compound & case & theory & remark & result \\
\hline
a 5-layer stack of WSe2 in AbA BcB AbA CaC AbA stacking & sites lettered from the bottom, anions in capitals & LDA & not checked against measurements & fixed lattice constant (a = a$_{monolayer}$) 3.252 Å; electrostatic potential step Δφ across the slab (vacuum above minus below) -1.9 mV; OOP 2D polarization (positive when pointing up) -0.017 pC/m \\
5-layer stack of InSe in AbbA BccB CaaC AbbA BccB stacking & sites lettered from the bottom, anions in capitals & r2SCAN+rVV10 & - & fixed lattice constant (a = a$_{monolayer}$) 4.005 Å \\